Simulation summary

1. Fe$_{3}$Co$_{3}$Ga$_{2}$C in P4mm, (001) in-plane biaxial strain of -1%: PBE computed band gap 0.0 eV
2. GaAlSb2 in Cm, +1.6% uniaxial strain along [001], other dimensions held: PBE0@PBE computed band gap 1.5 eV